| Compound | Case | Theory | Remark | Ground-state Bader charge of Ru [e] | Bader charge of Ru with the core hole (hole charge included) [e] | Difference between the highest and lowest initial-state Ru 3d5/2 shifts of like atoms [eV] |
|---|---|---|---|---|---|---|
| O(2×2)/Ru(0001) surface with hcp-site O at 1/4 ML coverage | surface Ru atom (bonded to 9 Ru, and to Cl of the adsorbate; 1.2 Å below the adsorbate-free surface's top heavy atom; one of 3 alike) beside the adsorbed product of the step HfCl4 → HfCl3* + Cl*, adsorption density 0.99 nm⁻² | r²SCAN on r²SCAN+rVV10 geometries | the product may have lower forms | 0.12 | -0.17 | 0.14 |